* ScF3(100) (6-fold coordinated site), reaction Sc(CH3)2* + F* + CH4(g) → Sc(CH3)3* + HF(g) at a top Sc atom (originally bonded to 6 F), surface unit cell of 1.62 nm²: r²SCAN+rVV10 (remark: not checked against measurements) reaction energy for uptake of the ligand 3.06 eV
* ZnF2(110), reaction Zn* + F* + Si(CH3)3(OCH3)(g) → Zn(OCH3)* + SiF(CH3)3(g) at a top Zn atom (originally bonded to 5 F), 1.65 nm² cell: RPBE//r²SCAN+rVV10 (remark: not checked against measurements) reaction energy for uptake of the ligand -0.33 eV
* LaF3(0001), reaction La(C2H5)* + F* + Zn(C2H5)2(g) → La(C2H5)2* + ZnF(C2H5)(g) at a top La atom (originally bonded to 9 F), 1.33 nm² cell: RPBE//r²SCAN+rVV10 (remark: not checked against measurements; a state may be metastable) reaction energy for uptake of the ligand 2.13 eV
* Cl-covered monoclinic HfO2(-111), 9.2 Cl atoms/nm², reaction Hf* + Cl* + CH4(g) → Hf(CH3)* + HCl(g) at a top Hf atom (originally bonded to 4 O and 3 Cl), surface unit cell of 1.31 nm²: ωB97M-V//r²SCAN+rVV10 (remark: not checked against measurements; includes the strain of a crowded layer; may include a rearrangement of the surface) reaction energy for uptake of the ligand 2.00 eV
* (10-14) facet of CoCl2, reaction Co(CH3)* + Cl* + CH4(g) → Co(CH3)2* + HCl(g) at a top Co atom (originally bonded to 5 Cl), surface unit cell of 1.49 nm²: HSE06-D3(BJ)//r²SCAN+rVV10 (remark: not checked against measurements; another spin state is close in energy; its electronic state is in doubt) reaction energy for uptake of the ligand 3.04 eV
* fluorine-terminated m-HfO2(-111) with a F surface density of 18.3 nm⁻², reaction Hf(C2H5)* + F* + C2H6(g) → Hf(C2H5)2* + HF(g) at a top Hf atom (originally bonded to already come out onto the surface, 6.3 Å from its site, and has 6 F), rebuilt surface structure, A_cell = 1.31 nm²: r²SCAN+rVV10 (remark: not checked against measurements; the surface has many rebuilt forms, and lower ones may exist; the surface is metastable, as it has a lower form) reaction energy for uptake of the ligand 2.52 eV
* fluorinated (010)-oriented beta-phase Ga2O3, fluorine areal density 11.6×10¹⁴ cm⁻², reaction Ga(CO)* + CO(g) → Ga(CO)2* at a top Ga atom (originally bonded to 3 F and 2 O), surface unit cell of 1.37 nm²: ωB97M-V//r²SCAN+rVV10 (remark: not checked against measurements; a state may be metastable; the surface is metastable, as it has a lower form) reaction energy for uptake of the ligand 0.42 eV
* HfF4(100), reaction Hf(OCH3)* + F* + CH3OH(g) → Hf(OCH3)2* + HF(g) at a top Hf atom (originally bonded to 6 F), 1.52 nm² cell: ωB97M-V//r²SCAN+rVV10 (remark: not checked against measurements; a state may be metastable) reaction energy for uptake of the ligand 0.21 eV
* clean (0001) facet of α-Al2O3, reaction Al* + CH3OH(g) → Al(OCH3)* + H* (on O) at a top Al atom (originally bonded to 3 O), surface unit cell of 1.37 nm²: ωB97M-V//r²SCAN+rVV10 (remark: not checked against measurements) reaction energy for uptake of the ligand -1.75 eV
* (10-14) facet of NiCl2, reaction Ni* + THF(g) → Ni(THF)* at a top Ni atom (originally bonded to 5 Cl), surface unit cell of 1.44 nm²: ωB97M-V//r²SCAN+rVV10 (remark: not checked against measurements) reaction energy for uptake of the ligand -1.16 eV
* surface-fluorinated rutile-type SnO2(110) with an areal F density of 9.3 nm⁻², reaction Sn* + F* + SiCl4(g) → SnCl* + SiFCl3(g) at a top Sn atom (originally bonded to 5 O and 1 F), surface unit cell of 1.29 nm²: ωB97M-V//r²SCAN+rVV10 (remark: not checked against measurements; sensitive to the slab's thickness) reaction energy for uptake of the ligand -0.82 eV
* fluorinated hexagonal wurtzite (P6_3mc) ZnO(10-10) with 11.9 F/nm², reaction ZnI* + F* + HI(g) → ZnI2* + HF(g) at a top Zn atom (originally bonded to 4 F and 1 O), surface unit cell of 1.34 nm²: r²SCAN+rVV10 (remark: not checked against measurements; a state may be metastable; the surface is metastable, as it has a lower form) reaction energy for uptake of the ligand -0.83 eV
* α-AlF3(01-12) with one added AlF3 unit, reaction Al* + pyridine(g) → Al(py)* (py = pyridine) at the added Al atom (originally bonded to 5 F), 1.92 nm² cell: rev-vdW-DF2//r²SCAN+rVV10 (remark: not checked against measurements; a state may be metastable) reaction energy for uptake of the ligand -1.21 eV
* amorphous HfOF2, reaction Hf* + F* + Al(CH3)3(g) → Hf(CH3)* + AlF(CH3)2(g) at a top Hf atom (originally bonded to 6 F), surface unit cell of 1.39 nm²: RPBE//r²SCAN+rVV10 (remark: not checked against measurements; one site of one small amorphous model) reaction energy for uptake of the ligand 0.33 eV
* adatom-bearing Co(0001), reaction CoCl2* + NH3(g) → CoCl2(NH3)* at the added Co atom (originally bonded to 3 Co), surface unit cell of 1.31 nm²: rev-vdW-DF2//r²SCAN+rVV10 (remark: not checked against measurements; a state may be metastable) reaction energy for uptake of the ligand -0.97 eV
* β-ZrF4(100) plus one ZrF4 formula unit, reaction Zr(NMe2)* + F* + HNMe2(g) → Zr(NMe2)2* + HF(g) at the added Zr atom (originally bonded to 6 F), surface unit cell of 1.54 nm²: r²SCAN+rVV10 (remark: not checked against measurements; a state may be metastable) reaction energy for uptake of the ligand 1.02 eV
* BaF2(111), reaction Ba* + F* + CH4(g) → Ba(CH3)* + HF(g) at a top Ba atom (originally bonded to 7 F), 1.48 nm² cell: HSE06-D3(BJ)//r²SCAN+rVV10 (remark: not checked against measurements) reaction energy for uptake of the ligand 3.03 eV
* (100) facet of HfF4, reaction Hf* + F* + Zn(C2H5)2(g) → Hf(C2H5)* + ZnF(C2H5)(g) at a top Hf atom (originally bonded to 6 F), surface unit cell of 1.52 nm²: RPBE//r²SCAN+rVV10 (remark: not checked against measurements) reaction energy for uptake of the ligand 1.37 eV
* (110) facet of MgF2, reaction Mg* + F* + HI(g) → MgI* + HF(g) at a top Mg atom (originally bonded to 5 F), surface unit cell of 1.58 nm²: RPBE//r²SCAN+rVV10 (remark: not checked against measurements) reaction energy for uptake of the ligand 0.83 eV
* GaF3(01-12) at its sixfold site, reaction GaCl* + F* + HCl(g) → GaCl2* + HF(g) at a top Ga atom (originally bonded to 6 F), 2.01 nm² cell: r²SCAN+rVV10 (remark: not checked against measurements; a state may be metastable) reaction energy for uptake of the ligand 0.17 eV
* amorphous AlOF, reaction Al(OCH3)2* + F* + Si(CH3)3(OCH3)(g) → Al(OCH3)3* + SiF(CH3)3(g) at a top Al atom (originally bonded to 4 F and 2 O), rebuilt surface structure, A_cell = 1.39 nm²: HSE06-D3(BJ)//r²SCAN+rVV10 (remark: not checked against measurements; one site of one small amorphous model) reaction energy for uptake of the ligand -0.23 eV
* (110)-oriented rutile TiO2 with a bare surface, reaction Ti* + Hacnac(g) → Ti(acnac)* + H* (on O) (acnac = 4-iminopent-2-en-2-olate) at a top Ti atom (originally bonded to 5 O), surface unit cell of 1.15 nm²: rev-vdW-DF2//r²SCAN+rVV10 (remark: not checked against measurements; a state may be metastable; sensitive to the slab's thickness) reaction energy for uptake of the ligand -1.52 eV
* (10-14) facet of MnCl2, reaction Mn(py)* + pyridine(g) → Mn(py)2* (py = pyridine) at a top Mn atom (originally bonded to 5 Cl), surface unit cell of 1.58 nm²: ωB97M-V//r²SCAN+rVV10 (remark: not checked against measurements; a state may be metastable) reaction energy for uptake of the ligand -0.51 eV
* SiO2(101) (α-cristobalite) with 4.9 F nm⁻², reaction Si* + F* + SiI4(g) → SiI* + SiFI3(g) at a top Si atom (originally bonded to 3 O and 1 F), surface unit cell of 1.63 nm²: RPBE//r²SCAN+rVV10 (remark: not checked against measurements) reaction energy for uptake of the ligand 0.28 eV
* (01-12) facet of InF3, reaction In* + F* + C2H6(g) → In(C2H5)* + HF(g) at a top In atom (originally bonded to 6 F), surface unit cell of 1.17 nm²: rev-vdW-DF2//r²SCAN+rVV10 (remark: not checked against measurements; a state may be metastable) reaction energy for uptake of the ligand 1.28 eV